At the LDA level, PbSrHf2O6 in P4/mmm shows a conduction-band effective mass of 0.64 m0.
According to PBE+D4, ordered AlSe0.5S0.5 in R3m (+2.4% biaxial strain in the (0001) plane, other dimensions held) has a conduction-band effective mass of 0.48 m0.
According to r2SCAN, NaAuRe2O8 in I-4 (at 4.5 GPa) has a conduction-band effective mass of 0.87 m0.
At the PBE+D3(BJ) level, ordered Ge0.75Si0.25O2 in R-3 (-0.8% uniaxial strain along [1-100]) shows a conduction-band effective mass of 0.21 m0.
According to r2SCAN, YNiSb in F-43m has a conduction-band effective mass of 0.77 m0.
According to PBE, alpha-AlH3 (-2% uniaxial strain along [0001]) has a conduction-band effective mass of 0.31 m0.
According to PBEsol, ordered Rb0.4K0.6Cl in C2/m (+1.2% biaxial strain in the (010) plane) has a conduction-band effective mass of 0.38 m0.
According to LAK, ordered ZnS0.8Se0.2 in I-4m2 (remark: doubtful: the cell isn't fully relaxed) has a conduction-band effective mass of 0.20 m0.
According to LDA, InAuS3 in Cc has a conduction-band effective mass of 0.69 m0.
According to LDA, Ag3NaS2 in Ibam has a conduction-band effective mass of 0.60 m0.
At the PBEsol level, Pb2AsTaO6 in Amm2 (on the lattice of Pb2SbTaO6) shows a conduction-band effective mass of 0.57 m0.
At the GLLB-SC level, NaMgBO3 in C2/c (-1% uniaxial strain along [100]) shows a conduction-band effective mass of 0.53 m0.
At the PBE level, PbGa2O4 in Cc (-0.75% biaxial strain in the (001) plane) shows a conduction-band effective mass of 1.00 m0.
According to GFN1-xTB (tight binding), SnSi6C7 in R3m (+2% biaxial strain in the (11-20) plane, other dimensions held) (remark: doubtful) has a conduction-band effective mass of 0.77 m0.
According to PBEsol, Pb3ZrTi2O9 in P4mm (+1.5% biaxial strain in the (001) plane) has a conduction-band effective mass of 0.83 m0.
According to PBE, Y2ScInN4 in Cm (-2.25% uniaxial strain along [100]) has a conduction-band effective mass of 0.38 m0.
At the r2SCAN level, InGaAlSb3 in Cm shows a conduction-band effective mass of 0.05 m0.
At the PBEsol level, CdZnTiSe4 in I-4 (+3% biaxial strain in the (001) plane) shows a conduction-band effective mass of 0.80 m0.
According to PBE, MgZn5O6 in P31m (-0.75% biaxial strain in the (0001) plane) has a conduction-band effective mass of 0.19 m0.
According to r2SCAN, BaAl2SnO6 in I-42m has a conduction-band effective mass of 0.32 m0.
According to SCAN, CSi2O6 in C222 has a conduction-band effective mass of 0.53 m0.
According to RPBE, a sheet of Bi4Te3Se3 has a conduction-band effective mass of 0.10 m0.
According to PBE+D4, ordered Al0.125Ga0.875P0.125As0.875 in Cm has a conduction-band effective mass of 0.05 m0.
At the PBEsol level, a freestanding sheet of Bi4Sb2Se9 shows a conduction-band effective mass of 0.11 m0.
According to LDA, a sheet of CdI2 (+1% biaxial strain in its plane) has a conduction-band effective mass of 0.43 m0.
According to PBE, MgCdSiGeO6 in R3 has a conduction-band effective mass of 0.30 m0.
At the PBE level, Li2CdSiO4 in C222_1 shows a conduction-band effective mass of 0.48 m0.
According to PBEsol, ordered Ca0.5Sr0.5TiO3 in Amm2 (-1% biaxial strain in the (001) plane) has a conduction-band effective mass of 0.62 m0.
At the LDA level, K5CuSb2 in R-3m (-1.2% biaxial strain in the (0001) plane) shows a conduction-band effective mass of 0.18 m0.
According to PBEsol, MgZn4CdTe6 in C2 has a conduction-band effective mass of 0.09 m0.
At the PBE level, InGaAl2O6 in Cm (+1% biaxial strain in the (001) plane) shows a conduction-band effective mass of 0.27 m0.
According to PBE, ordered In0.25Sc0.25Al0.5N in Pmm2 has a conduction-band effective mass of 0.21 m0.